Calculations on chalcocyanite (CuSO₄) (at 600 K) with DFT (r2SCAN) yield a cubic forces at classical thermal displacements percent of harmonic of 20, a four phonon percent of heat carrying phonons scattering of 32 and a tunnelling percent of conductivity of 38. Calculations on Au₃TaTe₄ [P4̄3m, no. 215] (at 300 K) with r2SCAN+rVV10 yield a cubic forces at classical thermal displacements percent of harmonic of 22, a four phonon percent of heat carrying phonons scattering of 19 and a tunnelling percent of conductivity of 3. Calculations on WTeO6 [R-3] (at 300 K) with DFT (r2SCAN) yield a cubic forces at classical thermal displacements percent of harmonic of 13, a four phonon percent of heat carrying phonons scattering of 3 and a tunnelling percent of conductivity of 1. Calculations on ZnIn₂SnP₄ [I4̄2m, no. 121] (at 300 K) with DFT (r2SCAN) yield a cubic forces at classical thermal displacements percent of harmonic of 17, a four phonon percent of heat carrying phonons scattering of 20 and a tunnelling percent of conductivity of 0.00. With DFT (r2SCAN), we obtain for SrGeOS₂ [P2₁2₁2₁, no. 19] (at 600 K) a cubic forces at classical thermal displacements percent of harmonic of 24, a four phonon percent of heat carrying phonons scattering of 16 and a tunnelling percent of conductivity of 30. With DFT (r2SCAN), we obtain for Sr₆YAl(BO₃)₆ [R3̄, no. 148] (at 300 K) a cubic forces at classical thermal displacements percent of harmonic of 13, a four phonon percent of heat carrying phonons scattering of 7 and a tunnelling percent of conductivity of 16. With DFT (r2SCAN), we obtain for AlOF [Pnma] (at 300 K) a cubic forces at classical thermal displacements percent of harmonic of 13, a four phonon percent of heat carrying phonons scattering of 12 and a tunnelling percent of conductivity of 14. With DFT (r2SCAN), we obtain for δ-TaON (at 300 K) a cubic forces at classical thermal displacements percent of harmonic of 13, a four phonon percent of heat carrying phonons scattering of 10 and a tunnelling percent of conductivity of 2. Calculations on Ba₂LaMnSe₅ [Cmc2₁, no. 36] (at 300 K) with r2SCAN+rVV10 yield a cubic forces at classical thermal displacements percent of harmonic of 22, a four phonon percent of heat carrying phonons scattering of 8 and a tunnelling percent of conductivity of 13. With r2SCAN+rVV10, we obtain for 1T-TiTe₂ (at 600 K) a cubic forces at classical thermal displacements percent of harmonic of 26, a four phonon percent of heat carrying phonons scattering of 8 and a tunnelling percent of conductivity of 2. With DFT (r2SCAN), we obtain for CaPdF₆ [R3̄, no. 148] (at 300 K) a cubic forces at classical thermal displacements percent of harmonic of 17, a four phonon percent of heat carrying phonons scattering of 32 and a tunnelling percent of conductivity of 20. Calculations on AlSb [P4₂/mnm, no. 136] (at 600 K) with r2SCAN+rVV10 yield a cubic forces at classical thermal displacements percent of harmonic of 26, a four phonon percent of heat carrying phonons scattering of 24 and a tunnelling percent of conductivity of 1. With r2SCAN+rVV10, we obtain for Hf₂SeS₃ [P3̄m1, no. 164] (at 600 K) a cubic forces at classical thermal displacements percent of harmonic of 23, a four phonon percent of heat carrying phonons scattering of 14 and a tunnelling percent of conductivity of 7. Calculations on francisite-type BiCu₃O₂(SeO₃)₂I (at 300 K) with r2SCAN+rVV10 yield a cubic forces at classical thermal displacements percent of harmonic of 17, a four phonon percent of heat carrying phonons scattering of 14 and a tunnelling percent of conductivity of 14. Calculations on LiCaAlN₂ [P2₁/c, no. 14] (at 600 K) with DFT (r2SCAN) yield a cubic forces at classical thermal displacements percent of harmonic of 20, a four phonon percent of heat carrying phonons scattering of 11 and a tunnelling percent of conductivity of 16. Calculations on Cs₃W₂Cl₉ [P6₃/mmc, no. 194] (at 300 K) with r2SCAN+U+rVV10 yield a cubic forces at classical thermal displacements percent of harmonic of 23, a four phonon percent of heat carrying phonons scattering of 12 and a tunnelling percent of conductivity of 17.